First-principles data

Formula; Symmetry; expt.; Functional; Remark; Heat of formation [eV per atom]
LaInHgSe3; No. 63; -; PET-OMat-S (machine-learned potential); -; -1.0
CaCoNiGe2; No. 119; -; optPBE-vdW; -; -0.5
Au3AsSSe3; No. 8; -; GGA-PBEsol; -; 0.1
Cd4HgS5; No. 166; -; MACE-MPA-0 (machine-learned potential); -; -0.4
AuSn2Sb3; Cm; -; optPBE-vdW; doubtful: it includes the strain energy of another functional's geometry; 0.0
CsBaAs; No. 189; -; GGA-PBEsol; -; -0.6
chalcopyrite cadmium silicon diarsenide; -; formation enthalpy -74.5 kJ/mol, or -0.193 eV/atom; rMS-RPBEl; -; -0.1
TiZr3SSe7; No. 156; -; PET-OMat-S (machine-learned potential); doubtful: it includes the strain energy of another functional's geometry; -1.3